DFT results

crystal & case & theory & remark & binding energy of 2 H relative to free atoms (positive = bound), in charge state +1 before and after [eV] \\
\hline
Ga vacancy with added 2 H near the interface of pseudomorphic Al0.25Ga0.75N on GaN(0001) & 4.2 Å into the Al0.25Ga0.75N from interface 1, the Ga face, (0001), of GaN against Al0.25Ga0.75N & DFT-r2SCAN & one site in one model; a broken-symmetry spin state; not checked against measurements & 9.38 \\